PBE0-D3(BJ) on r2SCAN+rVV10 geometries predicts that the reaction Si-O + HF → Si-F + H-O of one molecule with one Si-O bond in densified form of amorphous SiO₂ (attack at the Si of one SiO4 unit, 1.64 Å bond picked for low final-state energy, leaving O shared by 2 Si with a bridging angle of 123°) (remark: barely checked against measurements; the glass is a bond-switching model; probably about 0.2 eV too low, to judge by coupled cluster on molecules; a higher saddle may lie on the way) has a saddle-point energy (isolated molecule + pristine glass taken as zero) of 0.71 eV and an E_act with respect to the molecule's most favorable state next to the bond of 0.51 eV.